DFT results

Crystal, Symmetry, Functional, Electron effective mass m* [m_e]
Ca4P2Te, "Fd-3m, no. 227", r2SCAN+rVV10, 0.68